Computed values

At the transition-state theory on HSE06-D3(BJ)//r2SCAN+rVV10 level, the reaction [C6H6N]* + WF6 → F* + [C6H6N]WF5 at a full inhibitor layer of aniline (bound by aniline + OH* → C6H6N* + H2O; 4.5 per nm²) on amorphous Al2O3 with 7.2 OH/nm² (A = 1.11 nm², P = 10 Pa) (remark: not checked against measurements; from a constrained structure, not a true saddle; one patch of a glass that a learned potential made; the slab has a lower form; the top may be a constrained point on the way into the layer; with estimated vibrations) shows a log10 of the net rate per site in s⁻¹ at 250 °C, ignoring competing reactions of -15.6, a log10 of the net rate per site in s⁻¹ at 400 °C, ignoring competing reactions of -12.3 and a log10 of the net rate per site in s⁻¹ at 550 °C, ignoring competing reactions of -10.1.